Calculated properties

At the LAK ΔSCF on r²SCAN geometries level, the O atom (of those within 4 Å) whose 1s level changes most at an O vacancy holding one H (charge +1) in amorphous Ga2O3 (remark: not checked against measurements; a learned potential made the glass; without the cell's charged background, about 0.2 eV higher per unit of positive charge; some sites include a lasting rearrangement of the glass) shows a mean shift in O 1s core-electron binding energy (ΔCEBE) across 12 sites, measured from the oxygen average in the defect-free film of 0.40 eV, a shift in O 1s core-electron binding energy (ΔCEBE) from the O average of the film without defects, minimum of 12 sites of -1.02 eV and an O 1s binding energy minus its mean over O atoms in the defect-free film, highest of 12 sites of 1.20 eV. According to PBE0-D3(BJ), gaseous Al(dmamp)3 (dmamp: 1-dimethylamino-2-methyl-2-propoxo) has a permanent dipole moment of 1.01 D, an energy of the highest occupied molecular orbital of -5.78 eV, a calculated E_LUMO − E_HOMO of 5.54 eV, a zero-point correction of 1584.8 kJ mol⁻¹, a standard-state entropy at 298 K of 785 J/(mol K) and a harmonic frequency of the mode with the highest IR intensity of 1191 cm-1. At the r²SCAN with HSE06 band edges level, the W_i defect in calcium fluoride (CaF2) [#225] (remark: a lower state may be missing; spin-orbit coupling matters here, and is left out; less sure for a partly filled d or f shell; the host's gap may be too narrow) shows a (+/0) thermodynamic transition level above the valence band edge of 7.47 eV and a donor ionization energy (+/0) of 1.97 eV. According to transition-state theory on PBEsol with r²SCAN+rVV10's prefactor, a single Cu adatom on W(110) with Pt in a quarter of its top layer (remark: not checked against measurements; the added element's arrangement is assumed; the prefactor is assumed, and may be tenfold off) has an exchange rate per path with a surface atom at 25 °C of 7.0 s⁻¹, an exchange rate per path with a surface atom at 100 °C of 1400 s⁻¹, an exchange rate per path with a surface atom at 250 °C of 550000 s⁻¹ and an exchange rate per path with a surface atom at 400 °C of 1.5e+07 s⁻¹. At the RPBE level, the TiC(100)-supported W_4 cluster (bare support) (putative global minimum, unreacted with the surface) (remark: the same calculation in r2SCAN+rVV10 missed its lab check) shows a binding energy per atom relative to isolated adatoms (positive = bound) of 1.16 eV, a formation energy per atom with respect to bulk metal of 1.91 eV, a cohesive energy per atom of the adsorbed cluster, including its bonding to the surface, vs. free atoms (positive = bound) of 5.74 eV and an E_frag (2 + 2 atoms, fragments adsorbed) of 3.75 eV. At the r²SCAN ΔSCF level, an In atom (neighbours O at 2.02, 2.05, 2.15, 2.19 and 2.26 Å; nearest metal Ga at 2.88 Å) in amorphous InGaZnO4 of low density (5.24 g/cm³) (defect-free, quenched sample 6) (remark: not checked against measurements; a learned potential made the glass) shows an In 3d core-level binding energy shift relative to the In average in the defect-free film of 0.24 eV. According to r²SCAN, B_i migration in CuAu-I ordered InGaAs2 (an ordered alloy, path: the lowest for long-range travel within one plane, charge +1) (remark: not checked against measurements) has a diffusion barrier of 1.03 eV, a migration volume ΔVm = ∂Em/∂P of 0.5 Å^3, a slope of migration energy vs. tensile biaxial strain in the (001) plane of 133 meV/%, a min. dE_m/dε over orientations (uniaxial stress ∥ [100], tetragonal cell, tensile ε > 0) of 41 meV/% and a max. dE_m/dε over orientations (uniaxial stress ∥ [100], tetragonal cell, tensile ε > 0) of 90 meV/%. According to r²SCAN, an O atom (bonded to 2 In and 1 Zn; 2.91 Å from the defect) at an O vacancy (charge 0; the missing O was bonded to 2 In and 2 Zn; nearest metals Zn at 2.1 Å, In at 2.3 Å, Zn at 2.3 Å, In at 2.5 Å and Zn at 2.9 Å) in amorphous mixed oxide of indium, gallium and zinc in the atomic proportions 5:1:6 (remark: not checked against measurements; a learned potential made the glass; it may ionize in a larger cell; with the core hole its sign may differ) has an O 1s BE shift (initial state only) vs. mean O BE of the defect-free film of 0.24 eV and an O 1s binding energy shift without final-state effects, relative to the same atom in the absence of the defect of 0.45 eV. According to transition-state theory on ωB97M(2)//PBE0-D3(BJ), the gas-phase reaction MoO2I2 + SiH4 → MoO2HI + SiH3I (remark: not checked against measurements) has a log10 of the pseudo-first-order rate coefficient (s⁻¹) at 200 °C under 100 Pa of the co-reactant of -10.3, a log10 of the pseudo-first-order rate coefficient (s⁻¹) at 300 °C under 100 Pa of the co-reactant of -8.0 and a log10 of the pseudo-first-order rate coefficient (s⁻¹) at 400 °C under 100 Pa of the co-reactant of -6.3. According to HISS, a •N≡Ga2Al center near the Si3N4 interface with polar Al0.25Ga0.75N surfaces (0.9 Å into the Al0.25Ga0.75N from interface 2, the N face, (000-1), of Al0.25Ga0.75N against Si3N4, total charge 0, reaction: N• + H2 → N-H + H) (remark: one path at one site in one model; the released atom ends up bonded, not free; an end point may not be fully relaxed; not checked against measurements) has an energy of the initial state with respect to the neutral dangling bond plus free H2 of 0.12 eV and a reaction energy at infinite separation of reactants and products of -0.39 eV. At the rev-vdW-DF2 level, dissociation of adsorbed N2H4 into 2 adsorbed NH2 on Mo(110) at a Br precoverage of 6.2 nm⁻² (cell cross-section 1.12 nm^2) (remark: this method missed its lab check on clean surfaces' barriers) shows an activation barrier relative to the adsorbed reactant of 0.53 eV, an activation barrier for the back reaction starting from separately adsorbed products of 3.11 eV and a TS energy shift, covered minus clean surface, gas-referenced of 0.48 eV. At the transition-state theory on optB88-vdW//r²SCAN+rVV10 level, RuO4 adsorbed on a full inhibitor layer of hexanethiol (bound by HexSH → C6H13S* + ½ H2; 6.1 per nm²) on clean copper (111) surface (simulation cell cross-section 1.48 nm²) (remark: not checked against measurements; the adsorbed precursor has a lower state, perhaps behind a barrier; with estimated vibrations) shows an Arrhenius activation energy for molecular desorption (250 °C) of 0.67 eV, a log10(k_des/s⁻¹) for molecular desorption at 150 °C of 7.4, a log10(k_des/s⁻¹) for molecular desorption at 250 °C of 9.0 and a log10(k_des/s⁻¹) for molecular desorption at 350 °C of 10.0.